Calculated properties

ordered In0.5Al0.5Te in I4/mcm
functional: r²SCAN
crystal density: 5.27 g/cc
ΔE vs. competing phases: 9 meV atom⁻¹
cohesive energy per atom: 3.10 eV/atom

V2Ta3B3 in P63/mcm
functional: PBE
crystal density: 11.58 g/cc
ΔE vs. competing phases: 195 meV atom⁻¹
cohesive energy per atom: 7.26 eV/atom
density of states at the Fermi level: 0.64 per eV per atom

Pt2B in Pc, non-spin-polarized
functional: r²SCAN
crystal density: 16.71 g/cc
cohesive energy per atom: 6.11 eV/atom
density of states at the Fermi level: 0.328 per eV per atom

Zr3Cu4Ge2 in P-62m
functional: PBE
crystal density: 7.71 g/cc
ΔE vs. competing phases: -22 meV atom⁻¹
cohesive energy per atom: 4.96 eV/atom
density of states at the Fermi level: 0.40 per eV per atom